Compound  Space group  Theory  Result
Ti$_{4}$MgS$_{8}$  C2/m  r2SCAN meta-GGA  electric field gradient (EFG) V$_{zz}$ at magnesium nuclei -0.69 ×10²¹ V/m²; magnesium electric field gradient (EFG) asymmetry parameter 0.12; unsigned quadrupole coupling constant (QCC) of Mg 3.33 MHz; highest ν$_{NQR}$(Mg) 0.997 MHz
CoDyC  P4$_{2}$/mmc  r2SCAN meta-GGA  electric field gradient (EFG) V$_{zz}$ at cobalt nuclei -12.2 ×10²¹ V/m²; cobalt electric field gradient (EFG) asymmetry parameter 0.09; unsigned quadrupole coupling constant (QCC) of Co 124 MHz; highest ν$_{NQR}$(Co) 26.5 MHz; electric field gradient (EFG) V$_{zz}$ at carbon nuclei -2.65 ×10²¹ V/m²; carbon electric field gradient (EFG) asymmetry parameter 0.04
RuCo$_{3}$Sc$_{2}$  P6$_{3}$/mmc  r2SCAN meta-GGA  electric field gradient (EFG) V$_{zz}$ at scandium nuclei 0.63 ×10²¹ V/m²; scandium electric field gradient (EFG) asymmetry parameter 0.00; unsigned quadrupole coupling constant (QCC) of Sc 3.35 MHz; highest ν$_{NQR}$(Sc) 0.719 MHz; electric field gradient (EFG) V$_{zz}$ at cobalt nuclei 2.18 ×10²¹ V/m²; cobalt electric field gradient (EFG) asymmetry parameter 0.68
UFr$_{2}$Br$_{6}$  Fm$\bar{3}$m  r²SCAN+U  electric field gradient (EFG) V$_{zz}$ at francium nuclei 0.31 ×10²¹ V/m²; francium electric field gradient (EFG) asymmetry parameter 0.00; electric field gradient (EFG) V$_{zz}$ at bromine nuclei 6.04 ×10²¹ V/m²; bromine electric field gradient (EFG) asymmetry parameter 0.04; unsigned quadrupole coupling constant (QCC) of Br 45.1 MHz; highest ν$_{NQR}$(Br) 22.6 MHz